Task: estimate the r2SCAN result for Ba2AlTaO6 (Fm-3m).
Answer: crystal density 7.58 g/cc, decomposition energy ΔEd (compound minus competing phases) 0 meV/atom and E_coh per atom 6.57 eV/atom